{"formula": "Mg2NiBr6", "sg": "C2/m", "case": "sheet, 2 layers", "xc": "HSE06+D3", "ionization energy [eV]": 7.8}
{"formula": "S3Sn2", "case": "2D sheet", "xc": "MS0", "ionization energy [eV]": 5.9}
{"formula": "Sb2Sr2Te", "sg": "I4/mmm, No. 139", "case": "(101) face, t_film = 12.5 Å", "xc": "MS0", "ionization energy [eV]": 2.7}
{"formula": "BiO6ScSr2", "sg": "R-3, No. 148", "case": "(11-20) face, t_film = 11.6 Å", "xc": "PBEsol", "ionization energy [eV]": 6.0}
{"formula": "CdC4N2H4Cl2", "sg": "C2/m, No. 12", "case": "(100) face, t_film = 5.8 Å", "xc": "MS-B86bl", "ionization energy [eV]": 6.3}
{"formula": "La2WN4", "sg": "Fddd", "case": "(010) surface, 13.3 Å film", "xc": "rev-vdW-DF2", "ionization energy [eV]": 4.4}
{"formula": "BrF3RbSb", "sg": "P-1, No. 2", "case": "(010) face, t_film = 6.8 Å", "xc": "r2SCAN+D4", "ionization energy [eV]": 6.3}
{"formula": "Ga5InSe5Te", "case": "2D sheet", "xc": "PBEsol", "remark": "doubtful", "ionization energy [eV]": 5.6}
{"formula": "CGe2Si5", "sg": "Cm, No. 8", "case": "(010) face, t_film = 5.5 Å", "xc": "r2SCAN+D3(BJ)+SOC", "remark": "doubtful: the cells may differ in a second way, such as a distortion that only some of them made, so their differences needn't come from the stated change", "ionization energy [eV]": 5.1}
{"formula": "Cs3O2S2V", "sg": "Imm2, No. 44", "case": "(100) face, t_film = 9.8 Å", "xc": "r2SCAN", "ionization energy [eV]": 4.6}
{"formula": "Ag2CdSiTe4", "sg": "I-42m, No. 121", "case": "(100) face, t_film = 15.7 Å", "xc": "PBEsol", "ionization energy [eV]": 5.4}
{"formula": "perovskite SrIrO3", "sg": "Pnma", "case": "(001) surface, 11.0 Å film", "xc": "HSE06", "ionization energy [eV]": 5.4}